Simulation summary

VWRhNi (No. 47) (using the VWRhPt cell parameters) was studied in GGA-PBEsol, where its lowest Γ-point phonon frequency excluding acoustic modes (imaginary reported as negative) equals 115.6 1/cm.